Calculated properties

Calculations on the tetragonal W2B(001)/orthorhombic Sr2Sn(001) interface with r²SCAN+rVV10 yield a shortest distance across of 2.91 Å and an interface dipole of 2.86 eV.

With HSE06 + SOC, we obtain for the Ge0.875Sn0.125/Si0.5Ge0.5 interface (substrate: Ge(001)) an electron barrier from the first layer into the second of -0.257 eV, a hole barrier from the first layer into the second of 0.541 eV and a calculated second layer's gap of 0.668 eV.

Calculations on the cubic YH2(111)/trigonal PtS2(0001) interface with r²SCAN+rVV10 (remark: this method failed a lab check: work of separation) yield a work of separation of 1.87 J/m².

With r2SCAN meta-GGA, we obtain for the Cu/Fe interface an interface energy of 0.772 J/m² and a work of separation of 3.32 J/m².

With r²SCAN+rVV10 with HSE06 band edges, we obtain for an antifluorite Rh2P(110) contact to monoclinic Cu2SnS3(010) (remark: this method failed a lab check: a barrier's change between two metals on one substrate) an electron barrier of -0.140 eV and a hole barrier of 0.743 eV.

With r²SCAN+rVV10, we obtain for the andalusite-structured Al2SiO5(101)–Rh(111) interface a spacing of 1.90 Å.

With r²SCAN+rVV10, we obtain for R32 Ni3S2(10-11) on F-43m InP(110) a shortest distance across of 2.24 Å and an interface dipole of 0.00940 eV.

With r²SCAN+rVV10 with HSE06 band edges, we obtain for a tetragonal BiOI(001)/orthorhombic SrBi2Ta2O9(100) stack a valence offset (film less substrate) of 1.35 eV and a conduction offset (film less substrate) of -0.378 eV.

With r²SCAN+rVV10, we obtain for the GaS/ZrNCl vdW heterojunction a binding energy of 12.6 meV/Å², a spacing of 3.38 Å and an interface dipole of 0.0467 eV.

With r²SCAN with HSE06 band edges, we obtain for a-ZrO2 covered by Pd3Pt (remark: a learned potential made the glass; doubtful) a hole barrier of 2.95 eV.

Calculations on the tetragonal Ca4As2O(001)/orthorhombic MgB4(101) interface with r²SCAN+rVV10 yield a work of separation of 1.83 J/m², a shortest distance across of 2.24 Å and an interface dipole of -0.555 eV.

With r²SCAN+rVV10 with HSE06 band edges, we obtain for Fm-3m TiN(100) on Pnma YAlO3(001) (remark: this method failed a lab check: a barrier's change between two metals on one substrate) an electron barrier of 2.75 eV and a hole barrier of 4.61 eV.